ZrB2 (P6/mmm), Ag migration by the interstitial mechanism
functional: RPBE on r²SCAN geometries
remark: not checked against measurements
energy of the true interstitial above the lowest form, where it takes a host atom's site: 3.66 eV